* m-hafnium oxide, under biaxial strain of +1% in the (010) plane: DFT (PBEsol) longest distance from O to its first shell of neighbours 2.254 Å, strain normal to the (010) plane -0.835 %
* WMo3S8, two-dimensional crystal, uniaxially strained by +1.5% along a shortest lattice vector: r2SCAN meta-GGA theoretical smallest direct gap 1.725 eV
* In3GaSe3S (P3m1), biaxially strained by +3% in the (0001) plane, cell otherwise fixed: r2SCAN+rVV10 theoretical band gap 0.44 eV
* BaCr7O12 (Im-3): PBE+U formation energy -2.26 eV/atom